crystal  symmetry  system  functional  remark  result
RhSi  Pnma  interstitial Cl, Cl takes a site of Si and pushes that atom out, under 1 bar each of HCl and H2, if no compound forms  DFT (r2SCAN)  not checked against measurements  log₁₀ solubility of Cl (Cl/host atomic ratio) at 100 °C -85.7; log₁₀ solubility of Cl (Cl/host atomic ratio) at 400 °C -49.8; log₁₀ solubility of Cl (Cl/host atomic ratio) at 800 °C -33.0
zinc-blende GaAs  -  Os incorporated on the Ga sublattice, charge 0, spin 1/2, about C3v symmetry, nucleus: As with 4 Ga at 2.45 Å, 6.12 Å from the atom with the most spin, mean of 3 alike  hybrid DFT (HSE06)  sensitive to the k-mesh; the isotropic part lacks core polarization; in a test radical the isotropic part was over 25% off the all-electron value  isotropic part of the ⁷⁵As hyperfine interaction 51.6 MHz; axial hyperfine interaction parameter b for ⁷⁵As (where A∥ = a + 2b) 2.59 MHz
a-SiO<sub>2</sub> surface at a coverage of 4.1 OH/nm²  -  band of the Hf-N stretch of N bonded to two C and Hf (the highest in wavenumber of 3 such; one mode per cell) at the reacting site after the step O-H* + Hf(NEtMe)4 → O-Hf(NEtMe)3* + HNEtMe, cell area 1.5 nm²  r²SCAN+rVV10  such values missed their lab check in r2SCAN+rVV10; one small patch, and a learned potential made the glass; the product may have lower forms  harmonic wavenumber 577 cm^-1; harmonic band position after H → D exchange 503 cm^-1
the gas-phase protolysis Ga(C2H5)(OH)2 + H2O → Ga(OH)3 + C2H6  -  -  transition-state theory with Eckart tunneling on r²SCAN-D4//ωB97X-D3(BJ)  the same calculation in ωB97M-V missed its lab check on rates  log₁₀ of the rate coefficient in cm³ molecule⁻¹ s⁻¹ at 100 °C in the high-pressure limit -20.4; log₁₀ of the rate coefficient in cm³ molecule⁻¹ s⁻¹ at 200 °C in the high-pressure limit -19.0; log₁₀ of the rate coefficient in cm³ molecule⁻¹ s⁻¹ at 300 °C in the high-pressure limit -18.0; log₁₀ of the rate coefficient in cm³ molecule⁻¹ s⁻¹ at 400 °C in the high-pressure limit -17.3
A-La<sub>2</sub>O<sub>3</sub>  -  Si incorporated on the La sublattice, charge 0, spin 1/2, about Cs symmetry, nucleus: O with 4 La at 2.33 to 2.44 Å, 2.44 Å from the atom with the most spin, mean of 2 alike  PBEsol on HSE06 geometries  this charge is never the stable one; probably depends on the cell's size  isotropic hyperfine interaction with the oxygen-17 nucleus -0.22 MHz; anisotropic ¹⁷O hyperfine coupling constant b (A∥ = a + 2b) -3.22 MHz; ¹⁷O C<sub>Q</sub> 0.86 MHz; N↑ − N↓ in the atom's Voronoi cell 0.068 electrons
gas-phase OA reaction Rh(C<sub>2</sub>H<sub>4</sub>)<sub>2</sub>(acac) + CH<sub>3</sub>CH<sub>2</sub>I → Rh(C<sub>2</sub>H<sub>4</sub>)<sub>2</sub>(C<sub>2</sub>H<sub>5</sub>)(acac)I  -  acac: acetylacetonate  transition-state theory with Eckart tunneling on ωB97M-V//ωB97X-D3(BJ)  this method missed its lab check on rates; may be far slower at low pressure; backside and radical paths weren't searched  log10(k<sub>∞</sub>/k<sub>coll</sub>) at 100 °C -26.2; log10(k<sub>∞</sub>/k<sub>coll</sub>) at 200 °C -21.9; log10(k<sub>∞</sub>/k<sub>coll</sub>) at 300 °C -19.1; log10(k<sub>∞</sub>/k<sub>coll</sub>) at 400 °C -17.0
fivefold site on the (01-12) surface of CrF<sub>3</sub>  -  reaction Cr* + F* + CH4(g) → Cr(CH3)* + HF(g) at a top Cr atom (originally bonded to 5 F), 1.27 nm² surface cell  HSE06-D3(BJ)//r²SCAN+rVV10  not checked against measurements  ΔE<sub>uptake</sub> of the ligand 1.91 eV
a-In–Ga–Zn–O with cation ratio In:Ga:Zn = 4:2:3  -  O atom (bonded to 2 In and 1 Zn; 2.65 Å from the defect) at an O vacancy with one H 2.2 Å away (charge -1; as H on metal; the missing O was bonded to 1 In, 1 Ga and 2 Zn; the metals nearest to the vacant site are Zn at 1.4 Å, Ga at 1.5 Å, Zn at 2.0 Å, In at 2.4 Å and Zn at 3.4 Å)  DFT (r2SCAN)  not checked against measurements; a learned potential made the glass; it may ionize in a larger cell; metals trap two of the electrons, and in HSE06 such forms are almost never as stable as charge +1; without the cell's charged background, about 0.2 eV higher per unit of positive charge; with the core hole its sign may differ  initial-state chemical shift of the O 1s binding energy from its mean in the defect-free film -0.39 eV; change in the atom's initial-state O 1s binding energy on introducing the defect -0.11 eV
a-In<sub>2</sub>O<sub>3</sub>  -  O atom (neighbours In at 2.09 Å (which has 6 O), In at 2.12 Å (6 O), In at 2.19 Å (5 O); 3.82 Å from the defect) at interstitial H (charge -1; as H on metal; nearest metals In at 1.9 Å, In at 2.1 Å, In at 2.9 Å, In at 3.3 Å and In at 3.4 Å)  LAK ΔSCF on r²SCAN geometries  not checked against measurements; a learned potential made the glass; usually not the lowest form at this charge; without the cell's charged background, about 0.2 eV higher per unit of positive charge  O 1s BE shift vs. mean O BE of the defect-free film -0.67 eV
interface model of monoclinic HfO<sub>2</sub>(001) on a-SiO<sub>2</sub>  -  O atom (bonded to 4 Hf at 2.11 to 2.19 Å; 3.1 Å from the defect's centre; 2.7 Å into the monoclinic HfO2 from the interface) at an O vacancy (charge -2; 3.5 Å into the monoclinic HfO2 from the interface) in a stack  HSE06 ΔSCF  atoms' shifts narrowly missed their lab check; one small model of the interface  O 1s binding energy shift with respect to the average peak position within the monoclinic HfO<sub>2</sub> without the defect -0.13 eV
beta-Si<sub>3</sub>N<sub>4</sub>  -  Ge incorporated on the Si sublattice complexed with a Si-on-N antisite defect, charge +2, spin 1/2, on the N site with 3 Si at a mean 1.74 Å, about Cs symmetry, nucleus: Si with 4 N at 1.73 to 1.74 Å, 4.81 Å from the atom with the most spin, mean of 2 alike  PBEsol on HSE06 geometries  -  N↑ − N↓ in the atom's Voronoi cell 0.008 electrons
adsorbed H<sub>2</sub>O on Mo(321) with preadsorbed CH<sub>2</sub>CHCH<sub>2</sub> at 2.7 per nm²  -  surface cell area 1.11 nm²  rev-vdW-DF2  this method missed its lab check on clean surfaces; the layer rearranges into a higher form than its reference, and a lower one may exist  adsorbate binding energy (negative = attractive) -0.53 eV; adsorption energy difference from the bare surface (positive if weaker) 0.33 eV
a-In–Ga–Zn–O with cation ratio In:Ga:Zn = 10:1:1  -  O atom (bonded to 4 In at 2.07 to 2.22 Å), quenched sample no. 6, free of defects  r²SCAN with semicore states  such values missed their lab check; a learned potential made the glass  C_Q (e²qQ/h) of ¹⁷O 2.63 MHz
a shorted capacitor of polar (Pca21) Hf0.5Zr0.5O2 (001) between W(110) electrodes  -  8 cation planes thick, ordered alloy, bcc W strained to fit the film, abrupt single-domain model, polarization counted from cubic fluorite, with Mg in place of all the outermost cations and 1 O removed for each outermost cation at its top interface, polarized away from the top interface  RPBE on r²SCAN+rVV10 geometries  not checked against measurements; the film became distorted at an interface  ΔΦ<sub>Bn</sub> (top interface, vs. stoichiometric interface) 1.12 eV
bare monoclinic WO3(001)  -  recoil ejection of O from the surface, kick along the outward normal to the O atom, which has 1 O-W bond to the surface and is outermost, 1.08 nm² cell at 0 K, one trajectory after a recoil of 8.301 eV  r²SCAN molecular dynamics  -  magnetic moment from the spin density inside the O's atomic spheres at a simulation time of 5.83 fs 0.00 Bohr magnetons; magnetic moment from the spin density inside the O's atomic spheres at a simulation time of 14.12 fs 1.06 Bohr magnetons; magnetic moment from the spin density inside the O's atomic spheres at a simulation time of 26.5 fs 1.33 Bohr magnetons; magnetic moment from the spin density inside the O's atomic spheres at a simulation time of 43.75 fs 1.50 Bohr magnetons
diamond cubic Si  -  Cl at a substitutional site, charge 0, spin 1/2, about C1 symmetry, nucleus: Si with 3 Si at 2.31 Å, 4.35 Å from the atom with the most spin  hybrid DFT (HSE06)  may be spin-contaminated; rough, as it's sensitive to the k-mesh; the isotropic part lacks core polarization  ²⁹Si isotropic hyperfine coupling constant 111 MHz; silicon-29 dipolar hyperfine coupling constant (A∥ − A<sub>iso</sub>)/2 44.6 MHz
AlAs  F-43m, #216  Si substituting for Al at the Al core of a 30° Shockley partial, Burgers vector 1/6⟨112⟩, line along ⟨110⟩, glide plane (111), core structure: glide set, with its core atoms paired along the line, one defect per 16.1 Å of line  dielectric-dependent r²SCAN hybrid on r²SCAN geometries  the same calculation in r2SCAN missed its lab check in Si; includes the potential of a charged line, which depends on the cell  dislocation binding energy of the defect with charge +1, positive if attractive 1.13 eV
the reaction Co(Me-amd)2(g) + 1/2 (CH3)2NNH2(g) → Co(s) + 9/2 C2H4(g) + 11/6 N2(g) + 4/3 NH3(g)  -  Me-amd: N,N'-dimethylacetamidinate  r²SCAN+rVV10//rev-vdW-DF2  this method missed its lab check, putting depositions too far uphill  reaction energy without zero-point or thermal corrections 1.70 eV; ΔG<sub>rxn</sub> (200 °C, each gas at 1 bar) -3.06 eV; ΔG<sub>rxn</sub> (300 °C, each gas at 1 bar) -3.95 eV; ΔG<sub>rxn</sub> (400 °C, each gas at 1 bar) -4.83 eV
Pd<sub>2</sub>Si  P-62m, #189  chlorine trapped by the palladium vacancy, lowest of the inequivalent Pd sites, Cl neighbours 6×Pd and 5×Si, host Si off-lattice  DFT (r2SCAN)  rough, from a coarse k-mesh  defect relaxation volume 13.6 Å³
zinc-blende CdTe  F-43m  I on Te's site  r²SCAN+rVV10  -  Q<sub>Bader</sub>(I), q = +1 -0.47 e
(-111) surface of monoclinic HfO<sub>2</sub>, hydroxylated with 2.3 terminal and 2.3 bridging OH groups per nm², after exchange of OH for Br at 3.1 per nm²  -  recoil ejection of Br from the surface, 1.31 nm² slab at 0 K, Br launched along the outward normal from 0.29 Å below the top atom, 2 bonds to substrate Hf  PBEsol on r²SCAN geometries  not checked against measurements  frozen-geometry removal energy E<sub>rem</sub> of neutral Br 5.20 eV
amorphous In-Ga-Zn oxide (In:Ga:Zn = 1:3:6)  -  Zn atom (neighbours O at 1.90, 1.93 and 2.08 Å; H at 1.68 Å; nearest metal Ga at 3.05 Å; 1.68 Å from the defect) at an O vacancy with one H 4.0 Å away (charge -1; as H on metal; the missing O was bonded to 2 Ga and 2 Zn; the metals nearest to the vacant site are Ga at 1.3 Å, Zn at 1.8 Å, Zn at 2.0 Å, Zn at 3.1 Å and Ga at 3.6 Å)  HSE06 ΔSCF on r²SCAN geometries  not checked against measurements; a learned potential made the glass; metals trap two of the electrons, and in HSE06 such forms are almost never as stable as charge +1; includes a lasting rearrangement of the glass; without the cell's charged background, about 0.2 eV higher per unit of positive charge  Zn 2p BE shift vs. mean Zn BE of the defect-free film -0.36 eV
gas-phase conversion of Ta(CH<sub>3</sub>)<sub>3</sub>Cl<sub>2</sub> to Ta(HCOO)(CH<sub>3</sub>)<sub>2</sub>Cl<sub>2</sub> via protonolysis by HCOOH with release of CH<sub>4</sub>  -  -  PW6B95-D3(BJ)//ωB97X-D3(BJ)  the same calculation in ωB97M-V missed its lab check on transition metals' reaction enthalpies  ΔH<sub>rxn</sub> at 298 K -146.0 kJ mol⁻¹
a-In–Ga–Zn–O with cation ratio In:Ga:Zn = 2:3:1  -  O atom (neighbours Ga at 1.81 Å (which has 4 O), Zn at 1.90 Å (4 O), Zn at 2.00 Å (3 O); 3.02 Å from the defect) at an O vacancy (charge 0; the missing O was bonded to 2 In, 1 Ga and 1 Zn; nearest metals Zn at 1.4 Å, In at 1.8 Å, In at 2.3 Å, Ga at 2.7 Å and Ga at 3.8 Å)  r²SCAN ΔSCF  not checked against measurements; a learned potential made the glass  O 1s BE shift vs. mean O BE of the defect-free film -0.29 eV
normal As–As bond plus 2 extra F atoms near the interface of Al<sub>2</sub>O<sub>3</sub> with As-terminated GaAs(001)  -  1.0 Å deep in GaAs, interface 1, top As-terminated GaAs(001)/Al<sub>2</sub>O<sub>3</sub> interface  DFT (r2SCAN)  one site in one model; one charge is only metastable; the passivant doesn't stay bonded at the defect; the defect moves or rebonds away from this site; the same calculation in HSE06 missed its lab check  thermodynamic charge-state transition energy (0/-2) from the valence band top of GaAs -0.91 eV; thermodynamic charge-state transition energy (-1/-2) from the valence band top of GaAs -2.06 eV
Pt(CH<sub>3</sub>)<sub>2</sub>(CO)* → Pt(CH<sub>3</sub>)(CO)* + CH<sub>3</sub>* on Pt(111)  -  -  rev-vdW-DF2  this method missed its lab check  activation energy (E<sub>a</sub>) relative to the adsorbed reactant state 0.50 eV
anatase TiO<sub>2</sub>  I4<sub>1</sub>/amd, #141  Y incorporated on the Ti sublattice complexed with a H interstitial defect, charge +1, spin 1/2, about Cs symmetry, nucleus: O with 3 Ti at 1.92 to 1.99 Å, 2.69 Å from the atom with the most spin, mean of 2 alike  r²SCAN on HSE06 geometries  a lower, rearranged state exists  N↑ − N↓ in the atom's Voronoi cell 0.046 electrons
intermediate formed when ReF<sub>6</sub> undergoes gas-phase ligand exchange with TiCl<sub>4</sub> to yield ReClF<sub>5</sub> and TiCl<sub>3</sub>F  -  doublet, old and new bonds simultaneously present  ωB97X-D3(BJ)  -  r(Ti–F) for the bond made in the reaction 2.01 Å; Mayer bond order (MBO) of the Ti–F bond created during the reaction 0.35
wurtzite GaN  P63mc  interstitial Zn, neutral, 1e20 defects/cm³  r²SCAN + T-matrix and Boltzmann transport  this method missed its lab check  mean defect-induced phonon scattering rate at 1 THz 0.13 ns⁻¹; mean defect-induced phonon scattering rate at 1.5 THz 0.82 ns⁻¹; mean defect-induced phonon scattering rate at 2 THz 3.9 ns⁻¹; mean defect-induced phonon scattering rate at 3 THz 140 ns⁻¹; mean defect-induced phonon scattering rate at 4 THz 110 ns⁻¹; mean defect-induced phonon scattering rate at 6 THz 100 ns⁻¹
clean (11-20) surface of 4H-SiC  -  etch step COF2(g) → CO (on 1 C) + 2 F (each on 1 Si) (COF2 breaking its C-F bond), 1.07 nm² surface cell  r²SCAN+rVV10  -  zero-point energy correction to the pre-reaction adsorption energy 0.01 eV; ZPE correction to the reaction energy (separated reactants → product) 0.00 eV
gas-phase addition of SiH<sub>2</sub>Cl<sub>2</sub> to CrO<sub>2</sub>Cl<sub>2</sub> to form CrO(SiH<sub>2</sub>ClO)Cl<sub>3</sub>  -  -  transition-state theory with Eckart tunneling on ωB97M-V//ωB97X-D3(BJ)  not checked against measurements; part of the path wasn't followed, so the barrier may be higher; may be far slower at low pressure  log₁₀ of the rate coefficient in cm³ molecule⁻¹ s⁻¹ at 100 °C in the high-pressure limit -33.2; log₁₀ of the rate coefficient in cm³ molecule⁻¹ s⁻¹ at 200 °C in the high-pressure limit -29.3; log₁₀ of the rate coefficient in cm³ molecule⁻¹ s⁻¹ at 300 °C in the high-pressure limit -26.8; log₁₀ of the rate coefficient in cm³ molecule⁻¹ s⁻¹ at 400 °C in the high-pressure limit -25.0
(K, Ta) co-doped Ruddlesden-Popper Sr<sub>5</sub>Ti<sub>4</sub>O<sub>13</sub> (2 K on Sr sites and 2 Ta on Ti sites per 2 formula units)  -  lowest-energy configuration found, zero stress, SG C2, ideal RP-cell axes a ≤ b  DFT (PBEsol)  not checked against measurements  lattice parameter along the a axis 3.898 Å; unit cell parameter b 3.898 Å; cell length c 36.563 Å; V per formula unit 277.74 Å³; avg. ∠M–X–M (X = anion linking MX₆ octahedra) 170.2 degrees